Computed values

At the r²SCAN level, one F atom replacing one O atom in amorphous In-Ga-Zn oxide (In:Ga:Zn atomic ratio 4:2:3) (remark: a learned potential made the glass; not checked against measurements; some of the neutral vacancies are shallow in r2SCAN, and may ionise in a larger cell) shows a standard deviation over sites of the Fermi level, counted upwards from the conduction band minimum, at which the ion takes two electrons and parts into a neutral O vacancy and a distant ion (charge +1) of 0.15 eV.